At the r²SCAN level, CaSc<sub>2</sub>Zn<sub>6</sub> (P6/mmm) shows a field gradient's asymmetry (Zn) of 0.11, a quadrupole coupling size (Zn) of 23.3 MHz and a highest NQR line (Zn) of 6.96 MHz.
According to r²SCAN, La2Rh4CuSb3 (P-4m2) has an interband ε2 (0.5 eV) of 41, an interband ε2 (0.75 eV) of 44, an interband ε2 (1 eV) of 35, an interband ε2 (1.25 eV) of 24, an interband ε2 (1.5 eV) of 20 and an interband ε2 (2 eV) of 15.
At the r²SCAN level, ScGaSi (C2/m) (remark: metallic, and in good metals electrons carry most of the heat) shows a bulk over shear modulus of 1.64, a longitudinal sound speed of 6.14 km/s, a transverse sound speed of 3.56 km/s, a mean sound speed of 3.95 km/s, a Debye temperature of 458 K and a minimum lattice thermal conductivity of 1.1 W/(m K).
At the r²SCAN level, Ti<sub>5</sub>MoN<sub>6</sub> (C2/m) (remark: metallic, and in good metals electrons carry most of the heat) shows a bulk over shear modulus of 1.71, a longitudinal sound speed of 9.49 km/s, a transverse sound speed of 5.44 km/s, a mean sound speed of 6.04 km/s, a Debye temperature of 848 K and a minimum lattice thermal conductivity of 2.5 W/(m K).
According to r²SCAN, Ag2Cr3NbS8 (P2/m) has a volume of 19.4 Å³/atom.
At the r²SCAN+rVV10 level, AgSe<sub>4</sub> (P2<sub>1</sub>/c) shows a nearest neighbours (Se–Se) of 2.23 Å and a nearest neighbours (Ag–Se) of 2.63 Å.
According to r²SCAN+U shifted to the HSE06 gap, K<sub>2</sub>CoF<sub>6</sub> (Fm-3m) has an onset of direct absorption at 10 per μm of 4.91 eV, a direct absorption at 589 nm of 0.00 per μm and an efficiency of an ideal solar cell 0.5 μm thick by direct absorption of 0.1 %.
At the r²SCAN level, MgCoCu (Imma) shows a net magnetic moment of 0.00 μB/atom.
According to r²SCAN+rVV10, LaTh<sub>3</sub>As<sub>4</sub> (Cmmm) has a permittivity at 633 nm (ε1) of 6.2 and a permittivity at 633 nm (ε2) of 3.9.
According to r²SCAN, Ca<sub>2</sub>Cu<sub>3</sub>Si<sub>5</sub> (Ibam) has an absorption of a small sphere in water (400 to 700 nm) of 12 μm²/μm³ and an absorption of a small sphere in water (700 to 1350 nm) of 6.0 μm²/μm³.
At the r²SCAN+rVV10 level, Rb<sub>3</sub>SbSe<sub>4</sub> (I-43m) shows a mean electron effective mass of 0.81 m_e.
At the r²SCAN level, NaCa2RhO4 (Cmmm) shows a distance to the next valence band of 0.58 eV.
According to r²SCAN, NbWIr<sub>2</sub> (Pmmm) has a mean Bader charge (Nb) of 1.27 e, a mean Bader charge (W) of 0.84 e and a mean Bader charge (Ir) of -1.05 e.
According to r²SCAN+rVV10, Na2MgZr2Se6 (C2/m) has a field gradient Vzz (Na) of -0.197 ×10²¹ V/m², a field gradient's asymmetry (Na) of 0.42, a quadrupole coupling size (Na) of 0.495 MHz, a highest NQR line (Na) of 0.255 MHz, a field gradient Vzz (Mg) of -0.30 ×10²¹ V/m² and a field gradient's asymmetry (Mg) of 0.38.
At the r²SCAN+U level, HgMo(SO<sub>4</sub>)<sub>2</sub> (R-3) shows an energy above hull of 25 meV/atom, a density of 4.97 g/cm³ and a formation energy with spin-orbit coupling of -1.445 eV/atom.
According to r²SCAN+rVV10 shifted to the HSE06 gap, BaV2F12 (C2) has a refractive index at 589 nm (nearly perpendicular to the ab plane) of 1.72, a refractive index at 589 nm (at 6° from a) of 1.74 and a refractive index at 589 nm (along b) of 1.74.